{"formula": "ScTi₂Zn₆", "sg": "P6/mmm", "xc": "DFT-r2SCAN", "absorption of a small sphere in water (400 to 700 nm) [μm²/μm³]": 19, "absorption of a small sphere in water (700 to 1350 nm) [μm²/μm³]": 5.3}
{"formula": "Lu₅In₃", "sg": "P6₃/mcm", "xc": "DFT-r2SCAN", "absorption of a small sphere in water (400 to 700 nm) [μm²/μm³]": 24, "absorption of a small sphere in water (700 to 1350 nm) [μm²/μm³]": 5.7}
{"formula": "NbTcP", "sg": "Pnma", "xc": "DFT-r2SCAN", "absorption of a small sphere in water (400 to 700 nm) [μm²/μm³]": 10, "absorption of a small sphere in water (700 to 1350 nm) [μm²/μm³]": 4.1}
{"formula": "MgCuIn", "sg": "Pnma", "xc": "DFT-r2SCAN", "absorption of a small sphere in water (400 to 700 nm) [μm²/μm³]": 18, "absorption of a small sphere in water (700 to 1350 nm) [μm²/μm³]": 2.9}
{"formula": "Ag₃Te₂Cl₂", "sg": "C2/m", "xc": "r2SCAN+rVV10", "absorption of a small sphere in water (400 to 700 nm) [μm²/μm³]": 7.3, "absorption of a small sphere in water (700 to 1350 nm) [μm²/μm³]": 11}
{"formula": "HfTa₄Mo", "sg": "C2/m", "xc": "DFT-r2SCAN", "absorption of a small sphere in water (400 to 700 nm) [μm²/μm³]": 15, "absorption of a small sphere in water (700 to 1350 nm) [μm²/μm³]": 4.6}
{"formula": "Li₃Pd₄Ge", "sg": "I4/mmm", "xc": "DFT-r2SCAN", "absorption of a small sphere in water (400 to 700 nm) [μm²/μm³]": 21, "absorption of a small sphere in water (700 to 1350 nm) [μm²/μm³]": 4.8}
{"formula": "Ag2ZnGa3", "sg": "C2/m", "xc": "DFT-r2SCAN", "absorption of a small sphere in water (400 to 700 nm) [μm²/μm³]": 6.8, "absorption of a small sphere in water (700 to 1350 nm) [μm²/μm³]": 2.0}
{"formula": "SrAg₂Si₂", "sg": "I4/mmm", "xc": "DFT-r2SCAN", "absorption of a small sphere in water (400 to 700 nm) [μm²/μm³]": 18, "absorption of a small sphere in water (700 to 1350 nm) [μm²/μm³]": 12}
{"formula": "V₂MoCr₂", "sg": "R3̄m", "xc": "DFT-r2SCAN", "absorption of a small sphere in water (400 to 700 nm) [μm²/μm³]": 8.8, "absorption of a small sphere in water (700 to 1350 nm) [μm²/μm³]": 3.9}
{"formula": "Sr2CaLaIr", "sg": "P4/mmm", "xc": "DFT-r2SCAN", "absorption of a small sphere in water (400 to 700 nm) [μm²/μm³]": 31, "absorption of a small sphere in water (700 to 1350 nm) [μm²/μm³]": 6.7}
{"formula": "ZnSiP", "sg": "C2/m", "xc": "DFT-r2SCAN", "absorption of a small sphere in water (400 to 700 nm) [μm²/μm³]": 2.8, "absorption of a small sphere in water (700 to 1350 nm) [μm²/μm³]": 0.42}
{"formula": "MgNi₂Zn", "sg": "I4/mmm", "xc": "DFT-r2SCAN", "absorption of a small sphere in water (400 to 700 nm) [μm²/μm³]": 24, "absorption of a small sphere in water (700 to 1350 nm) [μm²/μm³]": 5.1}
{"formula": "Rh₄Zn₂SnSi", "sg": "P4/mmm", "xc": "DFT-r2SCAN", "absorption of a small sphere in water (400 to 700 nm) [μm²/μm³]": 18, "absorption of a small sphere in water (700 to 1350 nm) [μm²/μm³]": 6.9}
{"formula": "LiSbPo2", "sg": "C2/c", "xc": "r2SCAN+rVV10", "absorption of a small sphere in water (400 to 700 nm) [μm²/μm³]": 16, "absorption of a small sphere in water (700 to 1350 nm) [μm²/μm³]": 3.3}
{"formula": "VRu2Rh", "sg": "P4/mmm", "xc": "DFT-r2SCAN", "absorption of a small sphere in water (400 to 700 nm) [μm²/μm³]": 6.0, "absorption of a small sphere in water (700 to 1350 nm) [μm²/μm³]": 2.5}